{"formula": "cadmium mercury sulfide (CdHgS2)", "sg": "No. 156", "xc": "r²SCAN", "energy of formation [eV/atom]": -0.53}
{"formula": "Cd3Se2Te", "sg": "No. 119", "xc": "PET-OMat-S+D3(BJ) (machine-learned potential)", "energy of formation [eV/atom]": -0.48}